When AgBiCr2O8 (I-4) is calculated with r²SCAN+SOC (remark: The undoped crystal's own electrons and holes change the coefficient by 10 μV/K or more up to 10¹⁹ per cm³ at 900 K, and the second set's often at heavier doping and lower temperature too. Those values hang on the gap, and on giving electrons and holes the same relaxation time. r2SCAN usually makes a gap too narrow. HSE06 gives these bands a gap of 2.28 eV; The holes are so heavy that they may hop rather than move in bands, which the calculation assumes), the intrinsic carrier concentration ni at T = 900 K is 3.7e+17 cm^-3.
We ran r²SCAN+SOC on HfSnS3 (Pnma) (remark: The undoped crystal's own electrons and holes change the coefficient by 10 μV/K or more up to 10¹⁸ per cm³ at 900 K, and the second set's often at heavier doping and lower temperature too. Those values hang on the gap, and on giving electrons and holes the same relaxation time. r2SCAN usually makes a gap too narrow. HSE06 gives these bands a gap of 1.67 eV) and found that its intrinsic carrier concentration ni at T = 600 K is 6.1e+14 cm^-3 and its intrinsic carrier concentration ni at T = 900 K is 7e+16 cm^-3.
When ThPtSn (F-43m) is calculated with r²SCAN+SOC (remark: The undoped crystal's own electrons and holes change the coefficient by 10 μV/K or more up to 10¹⁸ per cm³ at 600 K and up to 10¹⁹ at 900 K, and the second set's often at heavier doping and lower temperature too. Those values hang on the gap, and on giving electrons and holes the same relaxation time. HSE06 gives these bands a gap of 0.95 eV), the intrinsic carrier concentration ni at T = 600 K is 1.6e+17 cm^-3 and the intrinsic carrier concentration ni at T = 900 K is 3.7e+18 cm^-3.
When CuSnAsS4 (Imma) is calculated with r²SCAN+SOC (remark: The undoped crystal's own electrons and holes change the coefficient by 10 μV/K or more up to 10¹⁸ per cm³ at 300 K, up to 10¹⁹ at 600 K and up to 10²⁰ at 900 K, and the second set's often at heavier doping and lower temperature too. Those values, of which some even have their sign reversed, hang on the gap, and on giving electrons and holes the same relaxation time. r2SCAN usually makes a gap too narrow. HSE06 gives these bands a gap of 0.66 eV), the intrinsic carrier concentration ni at room temperature is 8.8e+16 cm^-3, the intrinsic carrier concentration ni at T = 600 K is 5.8e+18 cm^-3 and the intrinsic carrier concentration ni at T = 900 K is 3.1e+19 cm^-3.
When cubic dimagnesium silicide is calculated with HSE06+SOC, the intrinsic carrier concentration ni at room temperature is 5.2e+14 cm^-3, the intrinsic carrier concentration ni at T = 600 K is 3.4e+17 cm^-3 and the intrinsic carrier concentration ni at T = 900 K is 4e+18 cm^-3.
We ran r²SCAN+SOC on tetradymite-type Sb2Te2Se (remark: The undoped crystal's own electrons and holes change the coefficient by 10 μV/K or more up to 10¹⁸ per cm³ at 300 K, up to 10¹⁹ at 600 K and up to 10²⁰ at 900 K, and the second set's often at heavier doping and lower temperature too. Those values hang on the gap, and on giving electrons and holes the same relaxation time. r2SCAN usually makes a gap too narrow. HSE06 gives these bands a gap of 0.03 eV) and found that its intrinsic carrier concentration ni at room temperature is 1.6e+17 cm^-3, its intrinsic carrier concentration ni at T = 600 K is 2.1e+18 cm^-3 and its intrinsic carrier concentration ni at T = 900 K is 1e+19 cm^-3.
We ran r²SCAN+SOC on Si3As4 (P-43m) (remark: The undoped crystal's own electrons and holes change the coefficient by 10 μV/K or more up to 10¹⁸ per cm³ at 600 K and up to 10¹⁹ at 900 K, and the second set's often at heavier doping and lower temperature too. Those values hang on the gap, and on giving electrons and holes the same relaxation time. r2SCAN usually makes a gap too narrow. HSE06 gives these bands a gap of 0.92 eV) and found that its intrinsic carrier concentration ni at T = 600 K is 2e+17 cm^-3 and its intrinsic carrier concentration ni at T = 900 K is 3.4e+18 cm^-3.
We ran HSE06+SOC on Ge2SeS (Pmc21) and found that its intrinsic carrier concentration ni at T = 900 K is 1.5e+16 cm^-3.